DFT results

Sn substituting for Ge (Sn_Ge) in AlGeNa [P4/nmm] (substitution level 1/8) was studied in DFT (PBE), where its DOS near E_F (about ±0.4 eV) equals 0.174 states/eV per atom. Within PW91, the (11-20) surface plane of AsGa2N [P3m1] (film thickness 7.1 Å) (remark: doubtful: it includes the strain energy of another functional's geometry) is found to have a surface energy per unit area of 0.0 J m⁻². Measurements on bulk C (diamond, Fd-3m) find a band gap of 5.47 eV (300 K). The (0001) surface plane of lonsdaleite (carbon) [P63/mmc] (d_slab = 10.4 Å, hydrogen termination) was studied in HSE06@PBE, where its calculated energy band gap equals 3.1 eV. The (110) surface of WP [I41md] (5.7 Å film) was studied in SevenNet-l3i5 (machine-learned potential), where its surface energy per unit area equals 1.9 J m⁻².